compound; space group; theory; result
MnBa2Si2O7; P4_2/mnm, no. 136; r²SCAN+U; "2p orbital population per O atom (occupied states) 5.3; occupied O 2p band center relative to the valence band maximum -3.16 eV"
C18H10CuN4O4; P-1; r²SCAN+rVV10; "2p orbital population per N atom (occupied states) 3.4; occupied N 2p band center relative to the valence band maximum -4.43 eV; 1s orbital population per H atom (occupied states) 0.7; occupied H 1s band center relative to the valence band maximum -6.04 eV"
GaCo3Zr2; P6_3/mmc, no. 194; DFT (r2SCAN); "4p orbital population per Ga atom (occupied states) 2.8; centroid of the occupied Ga 4p PDOS (E_F = 0) -3.08 eV"
Pt4Mg4Si3; C2/c, no. 15; DFT (r2SCAN); "5d orbital population per Pt atom (occupied states) 9.2; centroid of the occupied Pt 5d PDOS (E_F = 0) -4.38 eV; 3p orbital population per Si atom (occupied states) 3.4; centroid of the occupied Si 3p PDOS (E_F = 0) -4.32 eV"
ordered Mg0.5Zn0.5; Cmmm, no. 65; DFT (r2SCAN); "3d orbital population per Zn atom (occupied states) 10; centroid of the occupied Zn 3d PDOS (E_F = 0) -7.68 eV"
Rh2Se3; Pbcn, no. 60; DFT (r2SCAN); "4d orbital population per Rh atom (occupied states) 8.0; centroid of the occupied Rh 4d PDOS (E_F = 0) -2.93 eV; 4p orbital population per Se atom (occupied states) 4.3; centroid of the occupied Se 4p PDOS (E_F = 0) -4.08 eV"
ordered Zr0.75Ti0.25Al2; R3m, no. 160; DFT (r2SCAN); "4d orbital population per Zr atom (occupied states) 3.2; centroid of the occupied Zr 4d PDOS (E_F = 0) -1.80 eV; 3d orbital population per Ti atom (occupied states) 2.9; centroid of the occupied Ti 3d PDOS (E_F = 0) -1.25 eV; 3p orbital population per Al atom (occupied states) 2.3; centroid of the occupied Al 3p PDOS (E_F = 0) -3.83 eV"
In9Ba19N9; C2/m, no. 12; r²SCAN+rVV10; "5p orbital population per Ba atom (occupied states) 5.9; centroid of the occupied Ba 5p PDOS (E_F = 0) -13.04 eV; 5s orbital population per In atom (occupied states) 1.4; centroid of the occupied In 5s PDOS (E_F = 0) -4.64 eV; 5p orbital population per In atom (occupied states) 2.3; centroid of the occupied In 5p PDOS (E_F = 0) -1.40 eV"
NaCdInCl4; P21/m; r²SCAN+rVV10; "4d orbital population per Cd atom (occupied states) 10; occupied Cd 4d band center relative to the valence band maximum -7.69 eV; 5s orbital population per In atom (occupied states) 1.9; occupied In 5s band center relative to the valence band maximum -1.82 eV; 5p orbital population per In atom (occupied states) 0.7; 3p orbital population per Cl atom (occupied states) 5.6"
Pt2MoGe2Si; Pmc2_1, no. 26; DFT (r2SCAN); "4p orbital population per Ge atom (occupied states) 2.7; centroid of the occupied Ge 4p PDOS (E_F = 0) -4.46 eV; 3p orbital population per Si atom (occupied states) 2.6; centroid of the occupied Si 3p PDOS (E_F = 0) -4.42 eV"
VTiC; I-42d, no. 122; DFT (r2SCAN); "3d orbital population per Ti atom (occupied states) 2.9; centroid of the occupied Ti 3d PDOS (E_F = 0) -2.17 eV; 3d orbital population per V atom (occupied states) 3.8; centroid of the occupied V 3d PDOS (E_F = 0) -2.11 eV; 2p orbital population per C atom (occupied states) 3.4; centroid of the occupied C 2p PDOS (E_F = 0) -3.97 eV"
Ca2Pt4CuAl3; P-4m2; DFT (r2SCAN); "5d orbital population per Pt atom (occupied states) 9.2; centroid of the occupied Pt 5d PDOS (E_F = 0) -3.84 eV; 3d orbital population per Cu atom (occupied states) 9.8; centroid of the occupied Cu 3d PDOS (E_F = 0) -2.71 eV; 3p orbital population per Al atom (occupied states) 2.3; centroid of the occupied Al 3p PDOS (E_F = 0) -3.56 eV"
B20 GaPd; -; DFT (r2SCAN); "4d orbital population per Pd atom (occupied states) 9.3; centroid of the occupied Pd 4d PDOS (E_F = 0) -3.48 eV; 4s orbital population per Ga atom (occupied states) 1.1; centroid of the occupied Ga 4s PDOS (E_F = 0) -6.78 eV; 4p orbital population per Ga atom (occupied states) 2.1; centroid of the occupied Ga 4p PDOS (E_F = 0) -3.91 eV"
Hf3Pd4Sb4; I-42m; DFT (r2SCAN); "5p orbital population per Sb atom (occupied states) 3.7; occupied Sb 5p band center relative to the valence band maximum -3.08 eV"
Rh4Ca2GeP3; P-4m2, no. 115; DFT (r2SCAN); "3p orbital population per P atom (occupied states) 3.7; centroid of the occupied P 3p PDOS (E_F = 0) -4.68 eV"
Sn3Pd2Ti3; P-62m, no. 189; DFT (r2SCAN); "5p orbital population per Sn atom (occupied states) 2.9; centroid of the occupied Sn 5p PDOS (E_F = 0) -3.43 eV"
PaHgCsCl6; P-31c, no. 163; r²SCAN+rVV10; "5p orbital population per Cs atom (occupied states) 6.0; occupied Cs 5p band center relative to the valence band maximum -7.93 eV; 5d orbital population per Hg atom (occupied states) 10; occupied Hg 5d band center relative to the valence band maximum -4.04 eV; 6d orbital population per Pa atom (occupied states) 2.5; 5f orbital population per Pa atom (occupied states) 1.6"
Fe2PSe3; Pm; DFT (r2SCAN); "3d orbital population per Fe atom (occupied states) 6.9; centroid of the occupied Fe 3d PDOS (E_F = 0) -1.77 eV; 3p orbital population per P atom (occupied states) 3.5; centroid of the occupied P 3p PDOS (E_F = 0) -3.73 eV; 4p orbital population per Se atom (occupied states) 4.3; centroid of the occupied Se 4p PDOS (E_F = 0) -4.33 eV"
C10H4Cl6N2; C2/c, no. 15; r²SCAN+rVV10; "2p orbital population per C atom (occupied states) 2.5; occupied C 2p band center relative to the valence band maximum -4.90 eV; 1s orbital population per H atom (occupied states) 0.7; occupied H 1s band center relative to the valence band maximum -5.52 eV; 2p orbital population per N atom (occupied states) 3.5; occupied N 2p band center relative to the valence band maximum -3.06 eV"
Mn3Zr2Si; P6_3/mmc, no. 194; DFT (r2SCAN); "4d orbital population per Zr atom (occupied states) 3.2; centroid of the occupied Zr 4d PDOS (E_F = 0) -1.85 eV; 3d orbital population per Mn atom (occupied states) 5.7; centroid of the occupied Mn 3d PDOS (E_F = 0) -2.50 eV; 3p orbital population per Si atom (occupied states) 3.4; centroid of the occupied Si 3p PDOS (E_F = 0) -3.47 eV"
Ni20Zr6P13; P-6, no. 174; DFT (r2SCAN); "4d orbital population per Zr atom (occupied states) 3.3; centroid of the occupied Zr 4d PDOS (E_F = 0) -3.14 eV; 3d orbital population per Ni atom (occupied states) 8.8; centroid of the occupied Ni 3d PDOS (E_F = 0) -2.64 eV; 3p orbital population per P atom (occupied states) 3.8; centroid of the occupied P 3p PDOS (E_F = 0) -5.55 eV"
Al2Co2Ge; P-3m1, no. 164; DFT (r2SCAN); "3d orbital population per Co atom (occupied states) 8.1; centroid of the occupied Co 3d PDOS (E_F = 0) -1.69 eV; 3p orbital population per Al atom (occupied states) 2.2; centroid of the occupied Al 3p PDOS (E_F = 0) -3.75 eV; 4s orbital population per Ge atom (occupied states) 1.3; centroid of the occupied Ge 4s PDOS (E_F = 0) -9.54 eV"
ThPtRa2O6; Fm-3m, no. 225; DFT (r2SCAN); "5d orbital population per Pt atom (occupied states) 7.6; occupied Pt 5d band center relative to the valence band maximum -3.37 eV; 6d orbital population per Th atom (occupied states) 1.7; occupied Th 6d band center relative to the valence band maximum -3.55 eV; 5f orbital population per Th atom (occupied states) 0.8; occupied Th 5f band center relative to the valence band maximum -2.39 eV"
Ni13Y4C4; Cmmm, no. 65; DFT (r2SCAN); "4d orbital population per Y atom (occupied states) 2.2; centroid of the occupied Y 4d PDOS (E_F = 0) -2.86 eV; 3d orbital population per Ni atom (occupied states) 8.8; centroid of the occupied Ni 3d PDOS (E_F = 0) -2.16 eV; 2p orbital population per C atom (occupied states) 3.5; centroid of the occupied C 2p PDOS (E_F = 0) -5.58 eV"
Bi; Pnma; r²SCAN+rVV10; "6s orbital population per Bi atom (occupied states) 1.9; centroid of the occupied Bi 6s PDOS (E_F = 0) -10.88 eV; 6p orbital population per Bi atom (occupied states) 3.1; centroid of the occupied Bi 6p PDOS (E_F = 0) -2.66 eV"
C10H15Br2Cl3O; P21; r²SCAN+rVV10; "2p orbital population per C atom (occupied states) 2.8; occupied C 2p band center relative to the valence band maximum -4.80 eV; 1s orbital population per H atom (occupied states) 0.7; occupied H 1s band center relative to the valence band maximum -5.23 eV; 2p orbital population per O atom (occupied states) 4.7; occupied O 2p band center relative to the valence band maximum -3.52 eV"
AuPdRhNb; I-4m2, no. 119; DFT (r2SCAN); "5d orbital population per Au atom (occupied states) 9.5; centroid of the occupied Au 5d PDOS (E_F = 0) -5.22 eV"
hollandite Ru4KO8; -; DFT (r2SCAN); "3p orbital population per K atom (occupied states) 6.0; centroid of the occupied K 3p PDOS (E_F = 0) -13.77 eV; 4d orbital population per Ru atom (occupied states) 6.0; centroid of the occupied Ru 4d PDOS (E_F = 0) -3.34 eV; 2p orbital population per O atom (occupied states) 4.8; centroid of the occupied O 2p PDOS (E_F = 0) -5.03 eV"
Hg3Cs2Cl8; C2/m, no. 12; r²SCAN+rVV10; "5p orbital population per Cs atom (occupied states) 6.0; occupied Cs 5p band center relative to the valence band maximum -6.06 eV; 5d orbital population per Hg atom (occupied states) 9.9; occupied Hg 5d band center relative to the valence band maximum -5.06 eV; 3p orbital population per Cl atom (occupied states) 5.6; occupied Cl 3p band center relative to the valence band maximum -1.24 eV"
rock-salt LaS; Fm-3m; r²SCAN+rVV10; "5d orbital population per La atom (occupied states) 2.1; 4f orbital population per La atom (occupied states) 0.2; centroid of the occupied La 4f PDOS (E_F = 0) -2.43 eV; 3p orbital population per S atom (occupied states) 4.5; centroid of the occupied S 3p PDOS (E_F = 0) -4.65 eV"
Mn2TlNaI8; P-3, no. 147; r²SCAN+U+rVV10; "6s orbital population per Tl atom (occupied states) 2.0; centroid of the occupied Tl 6s PDOS (E_F = 0) -4.63 eV; 6p orbital population per Tl atom (occupied states) 0.7; 3d orbital population per Mn atom (occupied states) 5.3; centroid of the occupied Mn 3d PDOS (E_F = 0) -3.69 eV; 5p orbital population per I atom (occupied states) 5.4"
C19H16N4O; Cc, no. 9; r²SCAN+rVV10; "2p orbital population per N atom (occupied states) 3.4; occupied N 2p band center relative to the valence band maximum -5.76 eV"